crystal & method & remark & κ$_{AF}$ at 100 K [W/mK] & κ$_{AF}$ at 150 K [W/mK] & κ$_{AF}$ at 200 K [W/mK] & κ$_{AF}$ at 250 K [W/mK] & κ$_{AF}$ at 400 K [W/mK] & κ$_{AF}$ at 500 K [W/mK] \\
\hline
Ga$_{30}$In$_{10}$Te$_{60}$ glass & r2SCAN+rVV10 & a learned potential made the glass; this method failed its lab check; its conductivities tend to be low & 0.138 & 0.145 & 0.148 & 0.149 & 0.151 & 0.151 \\